crystal & symmetry & system & theory & remark & result \\
\hline
alpha-aluminium oxide & R3̄c, #167 & Cl_O, charge +1 & r2SCAN meta-GGA & such values missed their lab check & ΔE_B(O 1s) relative to the perfect crystal (initial state, mean of 6 atoms 2.7 Å from the defect centre) 0.49 eV; ΔE_B(O 1s) relative to the perfect crystal (initial state, mean of 4 atoms 2.8 Å from the defect centre) 0.48 eV; initial-state chemical shift of the oxygen 1s binding energy for one atom 2.9 Å from the centre of the defect, referenced to the perfect lattice 0.47 eV; ΔE_B(O 1s) relative to the perfect crystal (initial state, mean of 2 atoms 3.9 Å from the defect centre) 0.64 eV; ΔE_B(O 1s) relative to the perfect crystal (initial state, mean of 2 atoms 4.0 Å from the defect centre) 0.54 eV \\
monoclinic hafnium dioxide & - & C_O–Si_Hf center, charge -2, on the O site with 4 Hf at 2.14 to 2.25 Å & r2SCAN meta-GGA & such values missed their lab check & initial-state chemical shift of the oxygen 1s binding energy for one atom 2.1 Å from the centre of the defect, referenced to the perfect lattice 0.10 eV; initial-state chemical shift of the oxygen 1s binding energy for one atom 2.3 Å from the centre of the defect, referenced to the perfect lattice 0.05 eV; O 1s binding energy shift from the defect-free crystal in the initial-state approximation, for one atom 2.6 Å from the defect centre (lower value of 2 site types at this distance) -1.01 eV; initial-state ΔE_B(O 1s) w.r.t. perfect crystal (one atom at r = 2.6 Å from defect center, higher-valued of 2 site types at this r) 0.08 eV; initial-state chemical shift of the oxygen 1s binding energy for one atom 2.7 Å from the centre of the defect, referenced to the perfect lattice -1.17 eV; initial-state chemical shift of the oxygen 1s binding energy for one atom 3.1 Å from the centre of the defect, referenced to the perfect lattice -0.36 eV \\
monoclinic ZrO2 & P21/c & Sn on Zr's site, charge -2 & r2SCAN meta-GGA & such values missed their lab check & initial-state chemical shift of the oxygen 1s binding energy for one atom 3.6 Å from the centre of the defect, referenced to the perfect lattice -0.25 eV; initial-state chemical shift of the oxygen 1s binding energy for one atom 4.4 Å from the centre of the defect, referenced to the perfect lattice -0.49 eV; initial-state chemical shift of the oxygen 1s binding energy for one atom 4.5 Å from the centre of the defect, referenced to the perfect lattice -0.47 eV \\
ordered Hf₀.₅Zr₀.₅O₂ & Pc, #7 & Pt_Hf, polar orthorhombic phase, Hf and Zr in alternate (001) planes, charge 0 & r2SCAN meta-GGA & such values missed their lab check & initial-state chemical shift of the oxygen 1s binding energy, referenced to the perfect host, for the atom with the 3rd highest value among 3 distinct kinds located 2.0 Å from the centre of the defect 0.72 eV; O 1s BE shift vs. defect-free bulk in the initial-state approximation (single atom 2.0 Å from the defect centre, 2nd highest in value of 3 environments at this distance) 0.81 eV; initial-state O 1s core-level binding-energy shift relative to the perfect crystal (single atom 2.0 Å from the defect center, highest value among 3 inequivalent sites at that distance) 0.91 eV; O 1s binding energy shift from the defect-free crystal in the initial-state approximation, for one atom 2.1 Å from the defect centre (lower value of 2 site types at this distance) 0.33 eV; initial-state ΔE_B(O 1s) w.r.t. perfect crystal (avg. of 2 atoms at r = 2.1 Å from defect center, higher-valued of 2 site types at this r) 0.41 eV; initial-state chemical shift of the oxygen 1s binding energy for one atom 2.9 Å from the centre of the defect, referenced to the perfect lattice -0.59 eV \\
β-gallia & - & F_O–N_O center, charge 0, on the O site with 3 Ga at 1.84 to 1.94 Å and the O site with 4 Ga at 1.87 to 2.07 Å & r2SCAN meta-GGA & such values missed their lab check & ΔE_B(O 1s) relative to the perfect crystal (initial state, mean of 2 atoms 2.5 Å from the defect centre) -0.27 eV; ΔE_B(O 1s) relative to the perfect crystal (initial state, mean of 2 atoms 2.6 Å from the defect centre) -0.02 eV; O 1s binding-energy shift from the defect-free crystal in the initial-state approximation (average of 2 atoms 3.8 Å from the defect center, 3rd highest shift of 3 distinct groups at that distance) -0.14 eV; O 1s BE shift vs. defect-free bulk in the initial-state approximation (single atom 3.8 Å from the defect centre, 2nd highest in value of 3 environments at this distance) 0.00 eV; initial-state ΔE_B(O 1s) w.r.t. perfect crystal (mean of 2 atoms at r = 3.8 Å from defect center, highest-valued of 3 site types at this r) 0.23 eV; initial-state chemical shift of the oxygen 1s binding energy for one atom 4.4 Å from the centre of the defect, referenced to the perfect lattice 0.20 eV \\
bixbyite indium sesquioxide & - & Zn_In–v_O center, charge +1, on the In site with 6 O at 2.13 to 2.23 Å & r2SCAN meta-GGA & such values missed their lab check & initial-state chemical shift of the oxygen 1s binding energy for one atom 3.6 Å from the centre of the defect, referenced to the perfect lattice 0.79 eV; initial-state chemical shift of the oxygen 1s binding energy for one atom 3.7 Å from the centre of the defect, referenced to the perfect lattice 0.89 eV; initial-state chemical shift of the oxygen 1s binding energy for one atom 5.2 Å from the centre of the defect, referenced to the perfect lattice 0.55 eV \\
zinc monoxide (ZnO) & - & Li_Zn–v_O center, charge +1 & r2SCAN meta-GGA & such values missed their lab check & initial-state chemical shift of the oxygen 1s binding energy for one atom 2.3 Å from the centre of the defect, referenced to the perfect lattice -0.25 eV; ΔE_B(O 1s) relative to the perfect crystal (initial state, mean of 2 atoms 2.4 Å from the defect centre) -0.30 eV; initial-state chemical shift of the oxygen 1s binding energy for one atom 3.4 Å from the centre of the defect, referenced to the perfect lattice 0.67 eV; ΔE_B(O 1s) relative to the perfect crystal (initial state, mean of 2 atoms 3.5 Å from the defect centre) 0.66 eV; ΔE_B(O 1s) relative to the perfect crystal (initial state, mean of 2 atoms 4.3 Å from the defect centre) 0.70 eV \\
hafnon (hafnium(IV) silicate) & - & v_Hf–v_O center, charge -2 & r2SCAN meta-GGA & such values missed their lab check & initial-state ΔE_B(O 1s) w.r.t. perfect crystal (one atom at r = 3.2 Å from defect center, higher-valued of 2 site types at this r) -0.37 eV; initial-state chemical shift of the oxygen 1s binding energy for one atom 3.3 Å from the centre of the defect, referenced to the perfect lattice -0.36 eV; initial-state chemical shift of the silicon 2p binding energy for one atom 3.3 Å from the centre of the defect, referenced to the perfect lattice -0.99 eV; O 1s binding energy shift from the defect-free crystal in the initial-state approximation, for one atom 3.4 Å from the defect centre (lower value of 2 site types at this distance) -1.70 eV; initial-state ΔE_B(O 1s) w.r.t. perfect crystal (avg. of 2 atoms at r = 3.4 Å from defect center, higher-valued of 2 site types at this r) -0.49 eV; initial-state chemical shift of the silicon 2p binding energy for one atom 3.4 Å from the centre of the defect, referenced to the perfect lattice 0.08 eV \\
sinoite (disilicon dinitride oxide) & - & O_N–v_N center, charge 0 & r2SCAN meta-GGA & such values missed their lab check & initial-state chemical shift of the oxygen 1s binding energy for one atom 1.5 Å from the centre of the defect, referenced to the perfect lattice 0.44 eV; initial-state chemical shift of the oxygen 1s binding energy for one atom 2.2 Å from the centre of the defect, referenced to the perfect lattice 0.14 eV; initial-state chemical shift of the nitrogen 1s binding energy for one atom 2.3 Å from the centre of the defect, referenced to the perfect lattice 0.15 eV; initial-state chemical shift of the nitrogen 1s binding energy for one atom 2.4 Å from the centre of the defect, referenced to the perfect lattice -0.07 eV; initial-state chemical shift of the oxygen 1s binding energy for one atom 2.7 Å from the centre of the defect, referenced to the perfect lattice 0.07 eV; initial-state chemical shift of the oxygen 1s binding energy for one atom 3.4 Å from the centre of the defect, referenced to the perfect lattice 0.06 eV \\
quartz (silicon(IV) oxide) & P3₂21, #154 & Hf_Si–Hᵢ center, charge -1 & r2SCAN meta-GGA & such values missed their lab check & initial-state chemical shift of the oxygen 1s binding energy for one atom 3.0 Å from the centre of the defect, referenced to the perfect lattice -1.20 eV; initial-state chemical shift of the oxygen 1s binding energy for one atom 3.2 Å from the centre of the defect, referenced to the perfect lattice -0.78 eV; initial-state chemical shift of the oxygen 1s binding energy for one atom 3.5 Å from the centre of the defect, referenced to the perfect lattice -0.79 eV; initial-state chemical shift of the oxygen 1s binding energy for one atom 3.7 Å from the centre of the defect, referenced to the perfect lattice -1.79 eV \\
InGaZnO4 & P2/m & N on O's site next to a vacancy of O, Ga and Zn ordered in rows, charge -1, on the O site with 2 Ga at 1.88 to 2.15 Å and 2 Zn at 1.97 Å and the O site with 2 Ga at 1.90 Å and 2 Zn at 1.99 to 2.34 Å & r2SCAN meta-GGA & such values missed their lab check & initial-state chemical shift of the oxygen 1s binding energy for one atom 3.5 Å from the centre of the defect, referenced to the perfect lattice -0.12 eV; initial-state chemical shift of the oxygen 1s binding energy for one atom 4.0 Å from the centre of the defect, referenced to the perfect lattice -0.43 eV; O 1s binding energy shift from the defect-free crystal in the initial-state approximation, for one atom 4.1 Å from the defect centre (lower value of 2 site types at this distance) -0.46 eV; initial-state ΔE_B(O 1s) w.r.t. perfect crystal (avg. of 2 atoms at r = 4.1 Å from defect center, higher-valued of 2 site types at this r) -0.32 eV \\
magnesium monoxide (MgO) & - & N_O–v_O center, charge +1 & r2SCAN meta-GGA & such values missed their lab check & ΔE_B(O 1s) relative to the perfect crystal (initial state, mean of 4 atoms 3.8 Å from the defect centre) 0.68 eV; initial-state chemical shift of the oxygen 1s binding energy for one atom 4.3 Å from the centre of the defect, referenced to the perfect lattice 0.69 eV \\
anatase titanium(IV) oxide & - & Mg_Ti–v_O center, charge 0 & r2SCAN meta-GGA & such values missed their lab check & initial-state chemical shift of the oxygen 1s binding energy for one atom 4.1 Å from the centre of the defect, referenced to the perfect lattice 0.51 eV \\
A-lanthanum(III) oxide & - & Sb_La, charge 0 & r2SCAN meta-GGA & such values missed their lab check & oxygen 1s initial-state chemical shift in binding energy, referenced to the perfect lattice and averaged over the 3 atoms in the lower-valued of 2 distinct sets lying 2.1 Å from the centre of the defect 0.39 eV; initial-state ΔE_B(O 1s) w.r.t. perfect crystal (one atom at r = 2.1 Å from defect center, higher-valued of 2 site types at this r) 0.49 eV; initial-state chemical shift of the oxygen 1s binding energy for one atom 3.1 Å from the centre of the defect, referenced to the perfect lattice -0.22 eV; ΔE_B(O 1s) relative to the perfect crystal (initial state, mean of 2 atoms 3.2 Å from the defect centre) -0.21 eV; initial-state chemical shift of the oxygen 1s binding energy for one atom 3.9 Å from the centre of the defect, referenced to the perfect lattice -0.01 eV \\